Calculated properties

[BEEF-vdW] Sn2Si2Ge3 (space group Cm), P substituting for Si (site 2 of 4), 1 in 12: calculated energy of the lowest unoccupied state relative to the highest occupied state = 0.000 eV
[AM05] Zn₂Sn₂AsSb₃ (space group C2), bismuth on the antimony site (site 1 of 2), site fraction 1/12: calculated energy of the lowest unoccupied state relative to the highest occupied state = 0.000 eV